## Ti₃MgN₄ (Pm-3m)
r²SCAN results
E_f: -1.77 eV atom⁻¹

## Ca3CdO4 (Pm-3m)
r²SCAN results
E_f: -2.74 eV atom⁻¹

## TaLi₆Te₄I₃ (R3)
r²SCAN results
E_f: -1.02 eV atom⁻¹

## MnTiTe2 (P-6m2)
r²SCAN results
E_f: -0.49 eV atom⁻¹

## Cu3Ga3Al4 (Im-3m)
r²SCAN results
E_f: -0.02 eV atom⁻¹

## Y6BeI12 (Pm)
r²SCAN results
E_f: -1.26 eV atom⁻¹

## G-Nd₂Si₂O₇
r²SCAN results
E_f: -3.44 eV atom⁻¹

## SnTi₂ZrRa₄O₁₂ (R3m)
HSE06 results
E_f: -2.91 eV atom⁻¹

## ScO₂ (Immm)
r²SCAN results
E_f: -3.02 eV atom⁻¹

## Sm3Bi7 (Immm)
r2SCAN+rVV10 results
E_f: -0.69 eV atom⁻¹

## Mo₂CuLiN₄ (R3m)
r2SCAN+rVV10 results
E_f: -0.44 eV atom⁻¹

## Cd₂Ti₅C₃ (R-3m)
PBEsol results
E_f: -0.68 eV atom⁻¹

## Zr₆SiB₁₁ (P-62m)
r²SCAN results
E_f: -0.95 eV atom⁻¹

## BeCaGe (P6₃/mmc)
r²SCAN results
E_f: -0.49 eV atom⁻¹

## CuNi4O5 (C2/m)
r2SCAN+U results
E_f: -1.14 eV atom⁻¹

## Cu₂ScSi₂ (I4/mmm)
r²SCAN results
E_f: -0.53 eV atom⁻¹

## Sb₂OSeS (C2/m)
HSE06+D3 results
E_f: -0.62 eV atom⁻¹

## OsWTa₃ (I4mm)
r²SCAN results
E_f: -0.31 eV atom⁻¹

## In₁₃CuTl₁₂Se₂₆ (R3)
r²SCAN results
E_f: -0.63 eV atom⁻¹

## Zn₃Cd₃Nd₂Ge₃ (P-62m)
r²SCAN results
E_f: -0.43 eV atom⁻¹

## BeGeP₂ (Pna2₁)
r²SCAN results
E_f: -0.32 eV atom⁻¹

## Sn₆Ge₇Te₁₀S₃ (R3)
r2SCAN+rVV10 results
E_f: -0.17 eV atom⁻¹

## Cu2BeGeSe4 (I-42m)
r²SCAN results
E_f: -0.43 eV atom⁻¹

## Zn6Sn3P8 (P-4m2)
r²SCAN results
E_f: -0.20 eV atom⁻¹